| crystal | symmetry | method | remark | formation energy from the elements [eV atom⁻¹] |
|---|---|---|---|---|
| A15 Nb3Ga | - | MACE-MPA-0 (machine-learned potential) | - | -0.21 |
| tetragonal Cu2CoSiTe4 | I-42m | PET-OMat-S (machine-learned potential) | not the ground state | -0.02 |